DFT results

| compound | symmetry | system | method | energy of formation [eV] |
|---|---|---|---|---|
| Ti5Sn2N3 | No. 166 | neutral N vacancy (VN), nitrogen-rich environment | r2SCAN | 3.2 |
| Pd6Ag2S | No. 225 | neutral S vacancy (VS), sulfur-rich environment | r2SCAN | 2.1 |
| Ca2NiIrO6 | No. 14 | neutral O vacancy (VO), oxygen-rich environment | r2SCAN | 3.2 |
| NaMn6(P3O10)(P2O7)2 | P21/m | neutral O vacancy, O-rich | r2SCAN+U | 4.4 |
| CdZn4Te5 | No. 156 | neutral Te vacancy (VTe), tellurium-rich environment | r2SCAN+rVV10 | 2.3 |
| Ca2CdSb2 | No. 62 | neutral Ca vacancy (VCa), calcium-rich environment | r2SCAN | 3.0 |
| Th3Sn2N2 | No. 12 | neutral N vacancy (VN), nitrogen-rich environment | r2SCAN | 4.1 |
| BiPdS | No. 198 | neutral Bi vacancy (VBi), bismuth-rich environment | r2SCAN | 2.1 |
| α-lithium nitridoborate | - | neutral N vacancy (VN), nitrogen-rich environment | r2SCAN | 4.7 |
| CoAs2O6 | P-31m | neutral O vacancy, O-rich | r2SCAN+U | 4.0 |
| 2H-CuAlO2 | P63/mmc | neutral O vacancy, O-rich | HSE06 | 5.8 |
| Mo2AlGe3 | No. 1 | neutral Mo vacancy (VMo), molybdenum-rich environment | r2SCAN | 2.0 |
| potassium tetraborate | No. 2 | neutral B vacancy (VB), boron-rich environment | r2SCAN | 9.0 |
| BaAuGa | No. 198 | neutral Ga vacancy (VGa), gallium-rich environment | r2SCAN | 2.1 |
| Ba3ThRu2O9 | No. 15 | neutral O vacancy (VO), oxygen-rich environment | r2SCAN | 3.8 |
| Y2ScN3 | No. 71 | neutral N vacancy (VN), nitrogen-rich environment | r2SCAN | 2.8 |
| GaCrO3 | No. 148 | neutral O vacancy (VO), oxygen-rich environment | r2SCAN+U | 5.5 |
| CuPtPSe2 | Cmc21 | neutral Cu vacancy, Cu-rich | r2SCAN | 0.2 |
| LaNb7O12 | No. 14 | neutral Nb vacancy (VNb), niobium-rich environment | r2SCAN | 3.3 |
| SrCu2GeS4 | No. 121 | neutral Cu vacancy (VCu), copper-rich environment | r2SCAN | -0.1 |
| Mg3RhSn | No. 63 | neutral Mg vacancy (VMg), magnesium-rich environment | PBEsol | 0.9 |
| CsAuI2Cl | No. 139 | neutral I vacancy (VI), iodine-rich environment | r2SCAN+rVV10 | 1.1 |
| cobalt aluminum oxide | No. 227 | neutral O vacancy (VO), oxygen-rich environment | r2SCAN | 6.4 |
| BiCuOTe | P4/nmm | neutral Cu vacancy, Cu-rich | r2SCAN | -0.2 |
| K3SbTe3 | No. 198 | neutral Te vacancy (VTe), tellurium-rich environment | r2SCAN+rVV10 | 1.9 |
| CaCu4Ag | Cmmm | neutral Cu vacancy, Cu-rich | r2SCAN | 0.8 |
| CdAlSbTe | Pmm2 | neutral Te vacancy, Te-rich | r2SCAN+rVV10 | 3.2 |
| Ti5GeN4 | No. 194 | neutral Ge vacancy (VGe), germanium-rich environment | r2SCAN | 1.2 |
| X2-Sc2SiO5 | C2/c | neutral Sc vacancy, Sc-rich | r2SCAN | 13.5 |
| Mg3ZnS4 | No. 31 | neutral S vacancy (VS), sulfur-rich environment | r2SCAN | 4.4 |
| Tl6PbI8 | No. 148 | neutral I vacancy (VI), iodine-rich environment | r2SCAN+rVV10 | 2.6 |
| Sr4Hf3TiO12 | No. 2 | neutral O vacancy (VO), oxygen-rich environment | r2SCAN | 6.3 |